First-principles data

## Ti8ON3 (P2/m)
DFT (r2SCAN) results
shear modulus: 114 GPa
Young's modulus: 288 GPa

## Hf1 N2 Th1 (I4₁/amd, tetragonal)
DFT (r2SCAN) results
shear modulus: 96 GPa
Young's modulus: 252 GPa

## cerium scandium borate (R32, rhombohedral)
DFT (r2SCAN) results
shear modulus: 50 GPa
Young's modulus: 136 GPa

## ordered MgGe₀.₅Si₀.₅N₂ (I4̄2m, tetragonal)
DFT (r2SCAN) results
shear modulus: 96 GPa
Young's modulus: 246 GPa

## ordered Hf₀.₈Zr₀.₂C (I4/m, tetragonal)
DFT (r2SCAN) results
shear modulus: 189 GPa
Young's modulus: 451 GPa

## Mn1 O4 V1 (Imma, orthorhombic)
r2SCAN+U+rVV10 results
shear modulus: 73 GPa
Young's modulus: 187 GPa

## TiWRe (Cmcm)
DFT (r2SCAN) results
shear modulus: 137 GPa
Young's modulus: 349 GPa

## Na2Ti6O13 (C2/m)
DFT (r2SCAN) results
shear modulus: 39 GPa
Young's modulus: 106 GPa

## As2 O10 Zn5 (P1̄, triclinic)
r2SCAN+U results
shear modulus: 36 GPa
Young's modulus: 92 GPa

## BaZn2Sn2 (P4/nmm)
DFT (r2SCAN) results
shear modulus: 26 GPa
Young's modulus: 68 GPa

## ordered CuIn₀.₅Al₀.₅SeS (P1, triclinic)
r2SCAN+rVV10 results
shear modulus: 29 GPa
Young's modulus: 76 GPa

## alpha-strontium disilicide
DFT (r2SCAN) results
shear modulus: 35 GPa
Young's modulus: 89 GPa

## La1 Mo1 O3 (Pnma, orthorhombic)
r2SCAN+U+rVV10 results
shear modulus: 69 GPa
Young's modulus: 183 GPa

## Cu2 Na1 Te2 (P3̄m1, trigonal)
r2SCAN+rVV10 results
shear modulus: 12 GPa
Young's modulus: 33 GPa

## Al2 Ga1 Ti1 (P4/mmm, tetragonal)
DFT (r2SCAN) results
shear modulus: 67 GPa
Young's modulus: 168 GPa

## Cl14 Mn3 Rb6 (P3, trigonal)
r2SCAN+U results
shear modulus: 4 GPa
Young's modulus: 10 GPa